First-principles data

Compound	Symmetry	Case	Theory	Remark	Result
trigonal InGaAsSb	P3m1	strained +4.5% in shear between [0001] and [1-100]	LDA	-	strain energy 4.196 meV per atom; stress in shear 1.080 GPa
rhombohedral KLiNb2O6	R3	-	MACE-MPA-0 (machine-learned potential)	-	C44 17.81 GPa; VRH Poisson's ratio 0.262; longitudinal wave velocity of the polycrystalline aggregate 4.946 km/s; vt (polycrystal) 2.807 km/s; Debye temperature (elastic) 375.9 K
cubic CdHgS2	F-43m	-	GGA-PBE	doubtful: it includes the strain energy of another functional's geometry	configurational energy (R3m ordering taken as zero) 0.010 meV per atom
monoclinic Ga5AlP6	Pm	biaxial ε∥ = -1.5%, (001) plane	LDA	-	calculated Eg (direct) 1.333 eV
orthorhombic Hf2TiO6	Immm	-	SevenNet-0 (machine-learned potential)	-	mean atomic volume 10.4 Å^3/atom
trigonal Cu2ZrP2	P-3m1	-	MACE-MPA-0 (machine-learned potential)	-	mean atomic volume 15.5 Å^3/atom
tetragonal Li2SrGa2	I4/mmm	-	PET-OMAD-S (machine-learned potential)	-	heat of formation -0.30 eV/atom
tetragonal Sr2CuTeO6	I4/m	-	GGA-PBEsol	-	total magnetic moment per atom 0.10 μ_B/atom